In3GaP2Sb2 (space group Pmm2) by DFT-PBEsol → lowest optical-branch frequency at the BZ center (negative for an imaginary mode) 31.85 cm^-1
Nb5Cr (space group Cmmm), at 15 GPa by PET-OMat-S (machine-learned potential) → average volume per atom 16.0 A^3/atom
rhombohedral NaCdTeI (space group R3m, No. 160) by DFT-r2SCAN → average electron effective mass 0.37 m₀
tetragonal ordered Mg<sub>0.25</sub>Cd<sub>0.25</sub>Zn<sub>0.5</sub>S (space group P-42m, No. 111), +1% biaxial strain in the (001) plane by PET-OMAD-S (machine-learned potential) → average volume per atom 21.5 A^3/atom
MgZnCdBeSe4 (space group I-4) by DFT-r2SCAN → theoretical VBM–CBM gap 2.42 eV
LuGa4N5 (space group I4/m) by PET-OMAD-S+D3(BJ) (machine-learned potential) → arithmetic mean of the Voigt and Reuss shear moduli 135.2 GPa, isotropic Young's modulus in the Voigt–Reuss–Hill (VRH) scheme 337.4 GPa, C<sub>11</sub> 414.6 GPa, C<sub>12</sub> 154.5 GPa, C<sub>13</sub> 144.0 GPa, C<sub>33</sub> 312.6 GPa
cubic Ag<sub>3</sub>AsSe<sub>4</sub> (space group P-43m, No. 215), -0.8% biaxial strain in the (111) plane by PBEsol+SOC → theoretical VBM–CBM gap 0.00 eV
CsK2AgO2 (space group I4/mmm) by DFT-PBEsol → bulk modulus 32 GPa
rhombohedral LaCoH<sub>6</sub> (space group R-3m, No. 166) by DFT-r2SCAN → formation enthalpy -0.47 eV per atom
SnPt3S8 (space group P-3m1) by r²SCAN+D3(BJ) → lowest optical-branch frequency at the BZ center (negative for an imaginary mode) 22.74 cm^-1
MgZn2WAs4 (space group I-42m) by r²SCAN+SOC → average volume per atom 23.8 A^3/atom
tetragonal Pt<sub>2</sub>CdGa (space group P4/mmm, No. 123) by DFT-PBEsol → C<sub>33</sub> 224.8 GPa, C<sub>44</sub> 53.53 GPa, Voigt-Reuss-Hill Poisson ratio ν<sub>VRH</sub> 0.382, speed of sound (longitudinal, polycrystalline) 3.979 km s⁻¹, transverse elastic wave velocity in the polycrystal 1.739 km s⁻¹, θ<sub>D</sub> from elastic constants 233.8 K